amorphous SiO₂ surface with an OH density of 4.1 nm⁻², reaction O-[C5H13O2Si]* + HfCp2Me2 → O-Hf(C5H5)2Me* + [C5H13O2Si]Me (HfCp2Me2 = bis(cyclopentadienyl)dimethylhafnium) at a full inhibitor layer of trimethoxy(propyl)silane (bound by Si(nPr)(OMe)3 + H* → SiC5H13O2* + CH4O; 2.8 per nm²), less one molecule per cell,, 1.45 nm² surface unit cell, gas-phase pressure of 10 Pa / transition-state theory on rev-vdW-DF2//r²SCAN+rVV10 (remark: not checked against measurements; a higher saddle may lie on the way; from a constrained structure, not a true saddle; one patch of a glass that a learned potential made; the slab has a lower form; with estimated vibrations) / log10 of the rate constant from the adsorbed state in s⁻¹ at 250 °C: -12.7